Crystal; System; Functional; Remark; Result
amorphous SiO2 film surface with an areal OH density of 4.1/nm²; "reaction O-[C3H9Si]* + RuCpEt(CO)2 → O-Ru(C5H5)(CO)2* + [C3H9Si]Et (RuCpEt(CO)2 = dicarbonyl(cyclopentadienyl)(ethyl)ruthenium) at a full inhibitor layer of (dimethylamino)trimethylsilane (bound by SiMe3(NMe2) + H* → SiC3H9* + C2H7N; 2.8 per nm²), 1.45 nm² cell, gas at 10 Pa"; transition-state theory on ωB97M-V//r²SCAN+rVV10; "not checked against measurements; from a constrained structure, not a true saddle; one patch of a glass that a learned potential made; the slab has a lower form; with estimated vibrations"; log k (base 10, k in s⁻¹) for the surface reaction from the adsorbed state at 250 °C -23.7
clean (111) surface of copper; "reaction [C4H9S]* + SiH3(NiPr2) → NiPr2* + [C4H9S]SiH3 (SiH3(NiPr2) = (diisopropylamino)silane) at a full inhibitor layer of butanethiol (bound by BuSH → C4H9S* + ½ H2; 6.1 per nm²), 1.48 nm² cell, gas at 10 Pa"; transition-state theory on rev-vdW-DF2//r²SCAN+rVV10; "not checked against measurements; a surface atom is drawn up, over an unknown barrier; an inhibitor lifts off the surface, over an unknown barrier; from a constrained structure, not a true saddle; with estimated vibrations"; log k (base 10, k in s⁻¹) for the surface reaction from the adsorbed state at 250 °C -20.3
clean (110) surface of tungsten; reaction Et2S → C2H5S* + C2H5* (Et2S = diethyl sulfide), 1.13 nm² cell, gas at 10 Pa; transition-state theory on rev-vdW-DF2//r²SCAN+rVV10; "this method missed its lab check on sticking probabilities; with estimated vibrations"; log k (base 10, k in s⁻¹) for the surface reaction from the adsorbed state at 250 °C 5.7
clean (0001) surface of ruthenium; "reaction Hf(NEtMe)4 → Hf(NEtMe)3* + NEtMe* (Hf(NEtMe)4 = tetrakis(ethylmethylamido)hafnium) at a full inhibitor layer of pyridine (bound by pyridine → pyridine*; 2.5 per nm²), 1.57 nm² cell, gas at 10 Pa"; transition-state theory on rev-vdW-DF2//r²SCAN+rVV10; "not checked against measurements; an unconfirmed saddle; the inhibitors move aside, over an unknown barrier; with estimated vibrations"; log k (base 10, k in s⁻¹) for the surface reaction from the adsorbed state at 250 °C 4.3
amorphous Si3N4 with surface densities of 4.3 NH2 and 4.3 NH per nm²; "reaction N-H* + MoO2Cl2 → N-MoO2Cl* + HCl at a full inhibitor layer of benzotriazole (bound by benzotriazole + NH2* → C6H4N3* + NH3; 3.4 per nm²), less one molecule per cell,, 1.16 nm² cell, gas at 10 Pa"; transition-state theory on optB88-vdW//r²SCAN+rVV10; "not checked against measurements; its edge-sharing tetrahedra may be unusually reactive; one patch of a glass that a learned potential made; the slab has a lower form; with estimated vibrations"; log k (base 10, k in s⁻¹) for the surface reaction from the adsorbed state at 400 °C 1.8
amorphous Al2O3 film surface with an areal OH density of 7.2/nm²; "reaction O-H* + MoO2Cl2 → O-MoO2Cl* + HCl at a full inhibitor layer of ethanol (bound by EtOH + OH* → C2H5O* + H2O; 5.4 per nm²), less one molecule per cell,, 1.11 nm² cell, gas at 10 Pa"; transition-state theory on rev-vdW-DF2//r²SCAN+rVV10; "not checked against measurements; one patch of a glass that a learned potential made; the slab has a lower form; with estimated vibrations"; log k (base 10, k in s⁻¹) for the surface reaction from the adsorbed state at 400 °C 8.2
clean TiN(100) surface; "reaction SiMe2(NMe2)2 → C6H17N2Si* + H* (by C-H scission, on the surface's metal atoms; SiMe2(NMe2)2 = bis(dimethylamino)dimethylsilane), 1.16 nm² cell, gas at 10 Pa"; transition-state theory on rev-vdW-DF2//r²SCAN+rVV10; "this method missed its lab check on sticking probabilities; with estimated vibrations"; log k (base 10, k in s⁻¹) for the surface reaction from the adsorbed state at 250 °C -3.4
a-Ta2O5 (4.7 OH/nm²) after the reaction O-H* + Ru(EtCp)2 → O-Ru(EtCp)* + EtCpH; reaction Ru(EtCp)* + H2 → RuH* + EtCpH, 1.27 nm² cell, gas at 10 Pa; transition-state theory on rev-vdW-DF2//r²SCAN+rVV10; "not checked against measurements; a lower path may exist; one patch of a glass that a learned potential made; the adsorbed molecule has a nearly broken bond; the saddle covers only part of the step; the slab has a lower form; with estimated vibrations"; log k (base 10, k in s⁻¹) for the surface reaction from the adsorbed state at 250 °C 0.4
amorphous HfO2 film surface with an areal OH density of 6.7/nm²; "reaction O-[C3H9Si]* + Ru(EtCp)2 → O-Ru(EtCp)* + [C3H9Si]EtCp (Ru(EtCp)2 = bis(ethylcyclopentadienyl)ruthenium) at a full inhibitor layer of (dimethylamino)trimethylsilane (bound by SiMe3(NMe2) + H* → SiC3H9* + C2H7N; 2.5 per nm²), 1.19 nm² cell, gas at 10 Pa"; transition-state theory on optB88-vdW//r²SCAN+rVV10; "not checked against measurements; from a constrained structure, not a true saddle; one patch of a glass that a learned potential made; with estimated vibrations"; log k (base 10, k in s⁻¹) for the surface reaction from the adsorbed state at 250 °C -35.1
amorphous TiO2 with 4.1 OH per nm²; "reaction MoCl5 → MoCl4* + Cl* at a full inhibitor layer of butanethiol (bound by BuSH + OH* → C4H9S* + H2O; 2.7 per nm²), 1.46 nm² cell, gas at 10 Pa"; transition-state theory on optB88-vdW//r²SCAN+rVV10; "not checked against measurements; from a constrained structure, not a true saddle; one patch of a glass that a learned potential made; with estimated vibrations"; log k (base 10, k in s⁻¹) for the surface reaction from the adsorbed state at 400 °C 4.7
Si(100)-(2×1), with one H on each dimer atom; "reaction SiMe3(NMe2) → SiMe3* + NMe2* (opening one of the surface's Si-Si bonds; SiMe3(NMe2) = (dimethylamino)trimethylsilane), 1.18 nm² cell, gas at 10 Pa"; transition-state theory on optB88-vdW//r²SCAN+rVV10; "r2SCAN+rVV10 missed its lab check on sticking probabilities; with estimated vibrations"; log k (base 10, k in s⁻¹) for the surface reaction from the adsorbed state at 250 °C -9.1
hydroxylated m-ZrO2(-111) surface (4.5 bridging OH/nm²); reaction O-H* + butanal → O-(butanal·H)*, 1.33 nm² cell, gas at 10 Pa; transition-state theory on HSE06-D3(BJ)//r²SCAN+rVV10; "r2SCAN+rVV10 missed its lab check on sticking probabilities; includes a rearrangement of the surface"; log k (base 10, k in s⁻¹) for the surface reaction from the adsorbed state at 250 °C 7.1
clean (111) surface of platinum; reaction Mo(NtBu)2(NMe2)2 → Mo(NtBu)2(NMe2)* + NMe2* (Mo(NtBu)2(NMe2)2 = bis(tert-butylimido)bis(dimethylamido)molybdenum), 1.07 nm² cell, gas at 10 Pa; transition-state theory on rev-vdW-DF2//r²SCAN+rVV10; "this method missed its lab check on sticking probabilities; its electronic state is in doubt; the saddle may be that of another motion"; log k (base 10, k in s⁻¹) for the surface reaction from the adsorbed state at 250 °C 9.8
a-WO3 with 4.1 OH/nm² (W native oxide model); reaction O-H* + MoO2Cl2 → O-MoOCl2(OH)*, 1.46 nm² cell, gas at 10 Pa; transition-state theory on HSE06-D3(BJ)//r²SCAN+rVV10; "r2SCAN+rVV10 missed its lab check on sticking probabilities; one patch of a glass that a learned potential made; with estimated vibrations"; log k (base 10, k in s⁻¹) for the surface reaction from the adsorbed state at 250 °C 10.2
Si0.5Ge0.5(100)-(2×1) slab with one Cl adsorbed on each atom of the surface dimers; reaction SiH4 → SiH3* + H* (opening one of the surface's Si-Ge bonds), 1.22 nm² cell, gas at 10 Pa; transition-state theory on ωB97M-V//r²SCAN+rVV10; "r2SCAN+rVV10 missed its lab check on sticking probabilities; one random arrangement of the alloy; with estimated vibrations"; log k (base 10, k in s⁻¹) for the surface reaction from the adsorbed state at 250 °C -8.4